Simulation summary

According to HSEsol, TiCuIn in P63mc (on the lattice of HfCuIn) has a computed VBM–CBM gap of 0.0 eV.
According to DD-RSH-CAM, Mg3ZnO4 in Pmm2 has a computed minimum direct energy gap of 6.277 eV.